Simulation summary

Crystal; Symmetry; Case; Functional; Remark; Result
Ba2VRuO6; P4/mmm; [100]–[001] shear strain: +3.6%; DFT (r2SCAN); doubtful; spin polarisation near the Fermi level 2.98 %
Cs2NaCoF6; Fm-3m; -1.5% [111] uniaxial strain; DFT-PBE; -; "spin polarisation near the Fermi level -100 %; largest local spin magnetic moment μ_spin 3.008 μ_B"
ordered Hf0.5Ti0.5Mo0.5W0.5O4; Pmmm; (100) plane strained biaxially by +2%, remaining dimensions unchanged; DFT-PBE; -; "spin polarisation near the Fermi level 34.97 %; largest local spin magnetic moment μ_spin 1.467 μ_B; E_strain 12.78 meV atom⁻¹; mean in-plane stress (negative in compression) 8.707 GPa"
Sr2RuNbO6; P4/mmm; uniaxial [110] strain of +2%, laterally clamped; DFT-PBE; doubtful; spin polarisation near the Fermi level -48.73 %
ordered Hf0.5Ti0.5NbO4; Cmm2; (010) plane strained biaxially by +4.5%, remaining dimensions unchanged; DFT-PBEsol; -; "spin polarisation near the Fermi level 62.57 %; largest local spin magnetic moment μ_spin 0.780 μ_B; E_strain 72.39 meV atom⁻¹; mean in-plane stress (negative in compression) 19.39 GPa"
WReS2Se2; P-6m2; at 4 GPa; optB88-vdW; -; "spin polarisation near the Fermi level -15.21 %; largest local spin magnetic moment μ_spin 0.387 μ_B"
W2VN3; P-6; -; DFT-PBEsol; doubtful; "spin polarisation near the Fermi level 6.86 %; largest local spin magnetic moment μ_spin 0.145 μ_B"
Pb2TiRuO6; P4/mmm; -; DFT-PBEsol; doubtful; "spin polarisation near the Fermi level 7.12 %; largest local spin magnetic moment μ_spin 0.097 μ_B"
AgCuCoGe; F-43m; at 10 GPa; DFT-PBEsol; doubtful; "spin polarisation near the Fermi level -20.15 %; largest local spin magnetic moment μ_spin 0.437 μ_B"
Ba2Mn3As2O2; I-4m2; -1% uniaxial strain along [110]; DFT-PBE; doubtful; spin polarisation near the Fermi level -44.77 %
LiLaRu2O6; P4/mmm; at 20 GPa; SCAN; doubtful; "spin polarisation near the Fermi level -44.21 %; largest local spin magnetic moment μ_spin 1.362 μ_B"
Mo3Fe3N; Fd-3m; -; DFT-PBE; "not the ground state; doubtful: the run may have ended in a false, metastable or unconverged electronic or spin state"; "spin polarisation near the Fermi level 1.93 %; largest local spin magnetic moment μ_spin 1.332 μ_B"